Simulation summary

potassium pyrosulfate [Cm] was studied in hybrid DFT (HSE06), where its theoretical direct band gap equals 7.30 eV.

Au2ICl [Amm2] was studied in hybrid DFT (HSE06), where its theoretical direct band gap equals 3.13 eV.

Within hybrid DFT (HSE06), tantalum borate [I-4] is found to have a theoretical direct band gap of 6.45 eV.

Within r2SCANh, CaBa2Ge2O7 [P-42_1m] is found to have a theoretical direct band gap of 5.29 eV, a crystal density of 4.50 g/cm3 and an E_hull (compound itself excluded from the hull) of 26 meV/atom.